Calculations on SnGe2SiO8 (C2/m) (uniaxial [001] strain of +1%, laterally clamped) with rigid-ion Morse (force field) yield an energy relative to the unstrained cell of 1.221 meV/atom and a uniaxial stress, positive in tension of 3.974 GPa. With revPBE, we obtain for SnPb3S2Se2 (Pmmm) (uniaxial [100] strain of -3%, laterally clamped) an energy relative to the unstrained cell of 6.864 meV/atom and a uniaxial stress, positive in tension of -2.607 GPa. With MEAM (force field), we obtain for intermetallic Mn2FeCo (Pmmm) (+1.5% biaxial (001) strain at constant perpendicular cell length) (remark: doubtful: it relaxed to a cell whose proportions differ from the given one's by over 8%) an energy relative to the unstrained cell of 6.465 meV/atom and a mean in-plane stress, positive in tension of 5.628 GPa. Calculations on indium gallium arsenide (InGa2As3) (Cm) (sheared by +4.5% between the [100] and [010] axes) with DFT (PBE) yield an energy relative to the unstrained cell of 4.586 meV/atom and a shear stress of 1.276 GPa. With DFT (PBE), we obtain for thortveitite (Sc2Si2O7) (C2/m) (+1% biaxial strain in the (001) plane) an energy relative to the unstrained cell of 1.515 meV/atom and a mean in-plane stress, positive in tension of 2.249 GPa. Calculations on intermetallic MgAl3 (Cmmm) (+3% biaxial (001) strain at constant perpendicular cell length) with MEAM (force field) yield an energy relative to the unstrained cell of 13.16 meV/atom and a mean in-plane stress, positive in tension of 3.608 GPa. With PET-OMat-S (machine-learned potential), we obtain for SnGeSi10 (Cm) (sheared by +1.5% between the [001] and [010] axes) an energy relative to the unstrained cell of 0.833 meV/atom and a shear stress of 0.827 GPa. With DFT (PBEsol), we obtain for Ag4PdNiSn2 (P-4m2) (+3% shear strain between [001] and [110]) an energy relative to the unstrained cell of 2.701 meV/atom and a shear stress of 1.691 GPa. With GFN1-xTB (tight binding), we obtain for TiO2-II (Pbcn) (+1.6% uniaxial strain along [001], other dimensions held) an energy relative to the unstrained cell of 2.088 meV/atom and a uniaxial stress, positive in tension of 4.437 GPa. With DFT (PBEsol), we obtain for Zn2SeTe (P2) (+2.4% biaxial (100) strain at constant perpendicular cell length) an energy relative to the unstrained cell of 11.25 meV/atom and a mean in-plane stress, positive in tension of 3.145 GPa. With PBE+D3(BJ), we obtain for Ga7InTe3Se5 (P3m1) (sheared by +1.12% between the [11-20] and [0001] axes) an energy relative to the unstrained cell of 0.101 meV/atom and a shear stress of 0.106 GPa. Calculations on Co7Ge2Si2 (P3m1) (+2% biaxial strain parallel to (10-10)) with PET-OMat-S (machine-learned potential) yield an energy relative to the unstrained cell of 6.639 meV/atom and a mean in-plane stress, positive in tension of 4.390 GPa.